Computed values

amorphous Ga-Zn-O with Ga:Zn = 1:1, O atom (bonded to 2 Ga and 1 Zn; 2.62 Å from the defect) at interstitial H (charge -1; as H on metal; nearest metals Ga at 1.5 Å, Zn at 2.8 Å, Zn at 2.9 Å, Ga at 3.1 Å and Ga at 3.2 Å) | LAK on r2SCAN geometries (remark: such values missed their lab check; a learned potential made the glass; usually not the lowest form at this charge) | ¹⁷O quadrupole coupling C_Q (eQV_zz/h) 4.82 MHz